Computed values

Task: estimate the RPBE + dilute-defect thermodynamics with r2SCAN vibrations result for antisite Rh on the Si sublattice in RhSi [Pnma] (remark: not checked against measurements).
Answer: log₁₀ of the thermal-equilibrium defect concentration per lattice site at 400 °C at exact stoichiometry -20.6, base-10 logarithm of the equilibrium number of defects per lattice site at 400 °C in off-stoichiometric material with 0.2 at.% excess rhodium -2.7 and base-10 logarithm of the equilibrium number of defects per lattice site at 400 °C in off-stoichiometric material with 0.2 at.% excess silicon -36.1

Task: estimate the RPBE + dilute-defect thermodynamics with r2SCAN vibrations result for the Pt vacancy in PtAl [P2$_{1}$3] (remark: the same calculation in r2SCAN missed its lab check on diffusion in compounds).
Answer: log₁₀ of the thermal-equilibrium defect concentration per lattice site at 400 °C at exact stoichiometry -9.9, base-10 logarithm of the equilibrium number of defects per lattice site at 400 °C in off-stoichiometric material with 0.2 at.% excess aluminum -4.2 and base-10 logarithm of the equilibrium number of defects per lattice site at 400 °C in off-stoichiometric material with 0.2 at.% excess platinum -13.6

Q: What does r2SCAN + dilute-defect thermodynamics with r2SCAN vibrations give for the Si vacancy in NbSi$_{2}$ [P6$_{2}$22] (remark: this method missed its lab check on diffusion in compounds)?
A: The log₁₀ of the thermal-equilibrium defect concentration per lattice site at 400 °C at exact stoichiometry is -17.2, the base-10 logarithm of the equilibrium number of defects per lattice site at 400 °C in off-stoichiometric material with 0.2 at.% excess niobium is -9.9 and the base-10 logarithm of the equilibrium number of defects per lattice site at 400 °C in off-stoichiometric material with 0.2 at.% excess silicon is -24.1.

Task: estimate the r2SCAN + dilute-defect thermodynamics with r2SCAN vibrations result for the Zr vacancy in Zr$_{4}$Al$_{3}$ [P6/mmm] (multiplicity 2, site-symmetry group -6m2) (remark: this method missed its lab check on diffusion in compounds; uses lower magnetic states in which it wasn't relaxed).
Answer: log₁₀ of the thermal-equilibrium defect concentration per lattice site at 400 °C at exact stoichiometry -27.9, base-10 logarithm of the equilibrium number of defects per lattice site at 400 °C in off-stoichiometric material with 0.2 at.% excess aluminum -24.4 and base-10 logarithm of the equilibrium number of defects per lattice site at 400 °C in off-stoichiometric material with 0.2 at.% excess zirconium -31.4

Task: estimate the RPBE + dilute-defect thermodynamics with r2SCAN vibrations result for Zr on Al's site paired with interstitial Al in ZrAl [Cmcm] (minimum-energy arrangement from the configurations searched) (remark: not checked against measurements).
Answer: log₁₀ of the thermal-equilibrium defect concentration per lattice site at 400 °C at exact stoichiometry -23.4, base-10 logarithm of the equilibrium number of defects per lattice site at 400 °C in off-stoichiometric material with 0.2 at.% excess aluminum -26.4 and base-10 logarithm of the equilibrium number of defects per lattice site at 400 °C in off-stoichiometric material with 0.2 at.% excess zirconium -20.3

Q: What does RPBE + dilute-defect thermodynamics with r2SCAN vibrations give for antisite Pd on the Si sublattice in Pd$_{2}$Si [P-62m] (2-fold Wyckoff position with site symmetry -6.., lowest-energy such configuration found) (remark: not checked against measurements; the vibrations may not be converged with the k-points; the crystal distorts easily, so it may depend on the cell; may be far off, as the crystal is nearly unstable)?
A: The log₁₀ of the thermal-equilibrium defect concentration per lattice site at 400 °C at exact stoichiometry is -10.7, the base-10 logarithm of the equilibrium number of defects per lattice site at 400 °C in off-stoichiometric material with 0.2 at.% excess palladium is -2.9 and the base-10 logarithm of the equilibrium number of defects per lattice site at 400 °C in off-stoichiometric material with 0.2 at.% excess silicon is -19.9.

Task: estimate the PBEsol + dilute-defect thermodynamics with r2SCAN vibrations result for interstitial Al in Al3Li [Pm-3m] (in an open site, not as a dumbbell, lowest such form found) (remark: not checked against measurements).
Answer: log₁₀ of the thermal-equilibrium defect concentration per lattice site at 400 °C at exact stoichiometry -17.7, base-10 logarithm of the equilibrium number of defects per lattice site at 400 °C in off-stoichiometric material with 0.2 at.% excess aluminum -17.7 and base-10 logarithm of the equilibrium number of defects per lattice site at 400 °C in off-stoichiometric material with 0.2 at.% excess lithium -17.8

Task: estimate the r2SCAN + dilute-defect thermodynamics with r2SCAN vibrations result for Al vacancy in Al3Ti [I4/mmm] (site of multiplicity 4 and symmetry -4m2, D022 structure) (remark: this method missed its lab check on diffusion in compounds; uses lower magnetic states in which it wasn't relaxed).
Answer: log₁₀ of the thermal-equilibrium defect concentration per lattice site at 400 °C at exact stoichiometry -19.0, base-10 logarithm of the equilibrium number of defects per lattice site at 400 °C in off-stoichiometric material with 0.2 at.% excess aluminum -20.8 and base-10 logarithm of the equilibrium number of defects per lattice site at 400 °C in off-stoichiometric material with 0.2 at.% excess titanium -17.3